Simulation summary

r2SCAN run on La2CuSb4 (space group P-4m2) finished: intraband plasma frequency Ωp = 4.6 eV, root mean square electron velocity on the Fermi surface = 0.80 ×10⁶ m/s, electronic density of states N(EF) for both spin directions = 0.36 per eV per atom, λ = 0.39, transport electron-phonon coupling constant = 0.61, phonon energy at which the cumulative transport electron-phonon coupling reaches half its total = 9.4 meV